DFT results

Crystal & Symmetry & Theory & Result \\
\hline
NiAgAs$_{2}$ (nickel silver arsenide) & P$\bar{3}$m1 & DFT (r2SCAN) & average QTAIM atomic volume of Ni 11.2 Å^3; average QTAIM atomic volume of Ag 18.5 Å^3; average QTAIM atomic volume of As 19.4 Å^3 \\
Sc$_{4}$IrPd$_{2}$Sn intermetallic & R$\bar{3}$m & DFT (r2SCAN) & NN Sc–Ir separation 2.68 Å; NN Sc–Pd separation 2.79 Å; NN Sc–Sn separation 2.97 Å \\